Simulation summary

| crystal | symmetry | case | functional | remark | result |
|---|---|---|---|---|---|
| V_Si near the interface of 4H-SiC with SiO2 on both polar c-plane faces | - | 4H-SiC(0001) Si-face/SiO2, interface no. 1, 3.2 Å on the semiconductor side | hybrid DFT (HSE06) | one site in one model; the defect moves or rebonds away from this site; this method missed its lab check | transition level above valence band of 4H-SiC (+2/+1) 1.16 eV; transition level above valence band of 4H-SiC (+1/-1) 1.87 eV |
| a free-standing (101) film of 3 cation layers cut from tetragonal (P42/nmc) HfO2 | - | indexed on a 3.6 × 3.6 × 5.2 Å cell, in-plane lattice relaxed, with areas as cut, bare | PBEsol on r2SCAN+rVV10 geometries | not checked against measurements | energy of the crystal that it was cut from relative to the bulk monoclinic (P21/c) phase 134.8 meV per cation |
| bilayer of a-Al2O3 on top of a-InGaZnO4 | - | model's 5 O atoms bonded to two In and one Ga in the amorphous InGaZnO4 in a stack | PBEsol on HSE06 geometries | atoms' shifts narrowly missed their lab check; one small model of the interface | mean initial-state O 1s binding-energy shift (relative to the mean line inside the amorphous InGaZnO4) -0.40 eV; lowest initial-state O 1s binding-energy shift (relative to the mean line inside the amorphous InGaZnO4) -0.69 eV; highest initial-state O 1s binding-energy shift (relative to the mean line inside the amorphous InGaZnO4) 0.11 eV |
| copper (Cu) | Fm-3m, No. 225 | nitrogen atoms inserted at random interstitial positions, 12.0 defects per 100 lattice sites, static lattice, directionally averaged | PBEsol + Kubo-Greenwood | not checked against measurements | residual resistivity 129 μΩ cm; residual resistivity per defect concentration 11 μΩ cm per % of sites |
| amorphous In-Ga-Zn oxide (In:Ga:Zn = 5:1:6) | - | In atom (bonded to 4 O; 3.74 Å from the defect) at an O vacancy (charge +2; the missing O was bonded to 2 In and 2 Zn; nearest metals Zn at 1.9 Å, In at 2.2 Å, In at 2.3 Å, Zn at 2.6 Å and Ga at 3.2 Å) | DFT (r2SCAN) | not checked against measurements; a learned potential made the glass; without the cell's charged background, about 0.2 eV higher per unit of positive charge; with the core hole its sign may differ | initial-state In 1s binding-energy shift (relative to its element's mean in the defect-free film) 0.45 eV; initial-state In 1s binding-energy shift (relative to the same atom without the defect) -0.12 eV |
| α-cristobalite SiO2(101) with 4.9 F per nm² | - | etch step (*O)2SiF2 + HF(g) + H2O(g) → (*O)SiF3 + *OH + H2O(g) (HF breaking the Si-O back bond, with H2O as the proton's relay; once the site has reacted with 1 HF), 1.63 nm² cell | rev-vdW-DF2//r2SCAN+rVV10 | not checked against measurements; a better way to the gas may need less | desorption energy of the gaseous product 0.45 eV |
| Pd2YO4 | I4_1/a, No. 88 | geometry optimized at the r²SCAN level | r2SCAN with spin–orbit coupling | - | product ρλ of resistivity and mean free path (constant mean free path, along a) 19.0 ×10⁻¹⁶ Ω m²; product ρλ of resistivity and mean free path (constant mean free path, along c) 1240 ×10⁻¹⁶ Ω m²; product ρλ of resistivity and mean free path (constant mean free path, from the conductivity's mean over directions) 28.3 ×10⁻¹⁶ Ω m² |
| ScF3(100) surface at its five-coordinated site | - | reaction Sc* + F* + Al(CH3)3(g) → Sc(CH3)* + AlF(CH3)2(g) at a top Sc atom (originally bonded to 5 F), A = 1.62 nm² per surface cell | rev-vdW-DF2//r2SCAN+rVV10 | not checked against measurements; a state may be metastable | reaction energy of the ligand's uptake 0.84 eV |
| V_O in a-In-Zn-O (In:Zn = 2:1) | - | mean value over the sites | DFT (r2SCAN) | a learned potential made the glass; probably too shallow; leaves out levels buried in the valence band, so may be too shallow; some of its traps are shallow in r2SCAN, and may ionise in a larger cell | filled Kohn-Sham defect level relative to the conduction band minimum (charge 0) -0.32 eV |
| Ta(HF)NF4 adsorbed on the N-terminated (10-11) surface of ε-TaN | - | - | r2SCAN+rVV10//rev-vdW-DF2 | the same calculation in rev-vdW-DF2 missed its lab check; some starts fell apart, so it may be short-lived | formation energy (against Ta(s), HF(g), NH3(g) and H2(g)) -8.61 eV |
| (100)-(2×1) Si0.5Ge0.5 with a single H on each dimer atom, having adsorbed 4.9 HCl per nm² | - | A = 1.23 nm² per surface cell | r2SCAN+rVV10 | a rebuilt layer, which a real surface needn't reach; one random arrangement of the alloy | mean Bader charge (added H bonded to 1 Si) -0.67 e; mean H-Si bond length (added H bonded to 1 Si) 1.485 Å |
| wurtzite Ga0.75Sc0.25N with Al on 33.3% of the cation sites | - | stress-free, one quasi-random Ga20Al16Sc12N48 cell, uniform polarization reversal through the layered hexagonal structure | HSE06 on r2SCAN+rVV10 geometries | not checked against measurements | switching barrier 213.4 meV per formula unit |
| gas-phase reaction HfCl2(OH)2 → HfCl2(OH) + OH | - | - | a collision-limit estimate on ωB97M(2)//PBE0-D3(BJ) | not checked against measurements | log10 of an upper bound on the high-pressure rate constant in s⁻¹ (200 °C) -43.3; log10 of an upper bound on the high-pressure rate constant in s⁻¹ (300 °C) -32.7; log10 of an upper bound on the high-pressure rate constant in s⁻¹ (400 °C) -25.3 |
| crystalline InGaZnO4 (R3m) containing 7.7×10²⁰ cm⁻³ of substitutional Lu on 6.25% of the Zn positions | - | ordered uncharged dopants in a crystal with separate gallium and zinc layers, r2SCAN-optimized lattice of the undoped material, spin-orbit effects ignored | DFT (r2SCAN) | not checked against measurements | dopant scattering potential for electrons (rms matrix element times cell volume, between states 0.60 Å⁻¹ apart and 1.09 eV from the band edge) 8 eV Å³ |
| perovskite SrTiO3 with 1 Mg_Ti and 2 Ta_Ti substitutions in 4 formula units | - | minimum-energy configuration among those sampled, fully optimized, P-1 symmetry, a ≤ b ≤ c in pseudocubic notation | DFT-LDA | the same calculation in r2SCAN+rVV10 missed its lab check; omits the quantum motion that keeps real SrTiO3 non-polar | soft-mode frequency along a 81 cm-1; soft-mode frequency along b 69 cm-1; soft-mode frequency along c 69 cm-1; soft-mode share of the ionic permittivity along a 0.69; soft-mode share of the ionic permittivity along b 0.58; soft-mode share of the ionic permittivity along c 0.15 |
| amorphous In-Ga-Zn-O (In:Ga:Zn = 3:2:1) | - | O atom (bonded to 3 In at 2.06 to 2.11 Å), defect-free, melt-quenched sample 2 | DFT (r2SCAN) | such values missed their lab check; a learned potential made the glass | quadrupole coupling C_Q of ¹⁷O 5.02 MHz; field-gradient asymmetry η 0.46 |
| monolayer of In2Se3 based on the α-In2Se3 structure | - | biaxial strain: -4%, polarization reversal: uniform, lattice: fixed | DFT-LDA | not checked against measurements; rough | barrier out of a deeper well on the path 134 meV per 5-atom cell |
| Ga2O3 in the amorphous state | - | Ga atom (neighbours O at 1.81, 1.86, 1.87 and 1.89 Å; nearest metal Ga at 2.93 Å; 4.45 Å from the defect) at an O vacancy (charge +1; the missing O was bonded to 3 Ga; nearest metals Ga at 1.7 Å, Ga at 1.7 Å, Ga at 2.5 Å, Ga at 3.1 Å and Ga at 3.1 Å) | LAK on r2SCAN geometries | a learned potential made the glass; this form is never the stable one in HSE06 | net s spin on the atom (in its PAW sphere) 0.002 electrons; net p spin on the atom (in its PAW sphere) 0.002 electrons; net d spin on the atom (in its PAW sphere) 0.000 electrons |
| CCHCHCHCH(C)O(ads) → CCHCCHCH(C)O(ads) + H(ads) on the Ru(10-15) surface | - | - | harmonic transition-state theory on rev-vdW-DF2 | this method missed its lab check on barriers | log10 of the forward rate constant in s⁻¹ (200 °C) 1.8; log10 of the forward rate constant in s⁻¹ (300 °C) 3.8; log10 of the forward rate constant in s⁻¹ (400 °C) 5.3; log10 of the backward rate constant in s⁻¹ (300 °C, per site at unit coverages) 6.4 |
| aqueous conversion of [Al(C5H8NO4)(OH)(H2O)4]⁺ (octahedral, singlet, ligand bound by 1 carboxyl O, protonated at amine N) to [Al(C5H8NO4)(OH)(H2O)3]⁺ (octahedral, singlet, ligand bound by 2 carboxyl O, protonated at amine N) | - | balanced by liquid water; ligand, in any protonation state: L-glutamate | ωB97M-V/SMD//B3LYP-D4 with no outer waters | not checked against measurements | standard Gibbs energy change at 25 °C -0.8 kJ/mol |
| monoclinic ZrO2 | P21/c | C on O's site next to a vacancy of O, charge -1, spin 1/2, on the O site with 4 Zr at a mean 2.21 Å and the O site with 3 Zr at a mean 2.09 Å, about C1 symmetry, nucleus: C with 4 Zr at 2.10 to 2.19 Å, part of the defect, 4.38 Å from the atom with the most spin | hybrid DFT (HSE06) | - | isotropic ¹³C hyperfine coupling a -0.62 MHz; axial ¹³C hyperfine coupling b (A∥ = a + 2b) 3.33 MHz; net spin on the atom (in its Voronoi cell) 0.045 electrons; net p spin on the atom (in its PAW sphere) 0.009 electrons |
| substitutional N at the O site in a-InGaZnO with In:Ga:Zn = 4:2:3 | - | O site originally coordinated by Zn (1.94 Å) and three In (2.12, 2.24 and 2.28 Å) | hybrid DFT (HSE06) | a learned potential made the glass; not checked against measurements, and a related check on crystals missed; one site in one model | transition level above valence band (+1/-1) 1.29 eV |
| gaseous BrF3 | - | name: bromine trifluoride | PBE0-D3(BJ)//ωB97X-D3(BJ) | not checked against measurements | vertical ionization energy 12.10 eV; adiabatic ionization energy 11.87 eV; vertical electron affinity 1.54 eV; adiabatic electron affinity 3.37 eV; anion vertical detachment energy 4.94 eV |
| a-InGaZnO4 obtained at a quenching rate of 270 K ps⁻¹ | - | O atom (bonded to 3 In and 1 Zn; to 2 In, 1 Ga and 1 Zn without the defect; 2.38 Å from the defect) at an O vacancy holding two H (charge +2; as one H on metal and a hydroxyl; the missing O was bonded to 3 Zn; nearest metals Zn at 1.8 Å, Zn at 2.2 Å, Zn at 2.5 Å, Zn at 3.2 Å and In at 3.7 Å) | HSE06 on r2SCAN geometries | such values missed their lab check; a learned potential made the glass | quadrupole coupling C_Q of ¹⁷O 4.10 MHz |
| polar orthorhombic (Pca21) Hf0.5Zr0.5O2 with Ti on 3.12% of the cation sites | - | stress-free, one quasi-random Zr16Hf15TiO64 cell, lowest unconstrained path found for polarization reversal in 32 formula units | HSE06 on r2SCAN+rVV10 geometries | not checked against measurements; its saddle is one of uniform reversal | switching barrier 49.8 meV per formula unit |
| cobalt monosilicide (CoSi) | P2_13, No. 198 | (301) surface plane, outer planes as cut: Si/Si/Si2/Co at depths of 0.0/0.1/0.3/0.6 Å | r2SCAN+rVV10//rev-vdW-DF2 | not checked against measurements | surface energy (at mid-range chemical potentials) 2.50 J/m² |
| the aqueous oxidation of the Si-Si bond of SiH3-SiH3 (a cluster model of silicon) by peracetic acid | - | 3 further explicit waters, etchant at 1 mol/L, one-step oxidation | PBE0-D3(BJ)/SMD//B3LYP-D4 | this method missed its lab check | Gibbs energy barrier at 25 °C (largest rise from the reactants or any minimum reached first) 103.9 kJ/mol; log10 of the Eyring rate per bond in s⁻¹ (25 °C, 1 mol/L of etchant) -5.4 |
| the aqueous cleavage of the Si-Sn bond of SiH3-SnH3 (a cluster model of SiGeSn) by OH⁻ | - | 3 further explicit waters, etchant at 1 mol/L, associative path | PBE0-D3(BJ)/SMD//B3LYP-D4 | this method missed its lab check; a structure keeps a stray imaginary mode | Gibbs energy of the product complex relative to the separated reactants (25 °C) -43.6 kJ/mol |
| a shorted capacitor of wurtzite Al0.67Sc0.33N (0001) between Mo(110) electrodes | - | 8 cation planes thick, ordered alloy with zigzag chains of the rarer cation, bcc Mo strained to fit the film, abrupt single-domain model, with 2/3 N added for each outermost cation at its top interface, at the top electrode | RPBE on r2SCAN+rVV10 geometries | the same calculation in r2SCAN+rVV10 missed its lab check; an electrode reconstructed; includes any change in the interface's bonding | change in the electron barrier on polarization switching (pointing away from the electrode minus toward it) 0.13 eV |
| decomposition of chemisorbed or physisorbed SiCl3 to surface-bound SiCl2 and Cl on Co/Si-terminated CoSi2(110) | - | - | optB88-vdW//rev-vdW-DF2 | the same calculation in rev-vdW-DF2 missed its lab check | activation barrier from the adsorbed reactant 0.17 eV |
| free-standing (011) slab of polar orthorhombic (Pca21) Hf0.5Zr0.5O2 with 8 cation layers | - | polar axis c, Hf and Zr in alternate planes, at -3% biaxial strain, bare, faces named by its polarization as cut | r2SCAN+rVV10 | not checked against measurements | in-plane stress along the cell's 5.09 Å edge (of the equally strained bulk crystal, positive if tensile) -13.63 GPa; in-plane stress perpendicular to the cell's 5.09 Å edge (of the equally strained bulk crystal, positive if tensile) -11.32 GPa; in-plane shear stress magnitude along the cell's 5.09 Å edge (of the equally strained bulk crystal) 0.10 GPa |
| loss of SH from Zr(SH)2 to give Zr(SH) in the gas phase | - | - | ωB97M-V//ωB97X-D3(BJ) | not checked against measurements; a ground state's spin is unsure | bond dissociation energy at 0 K 4.10 eV |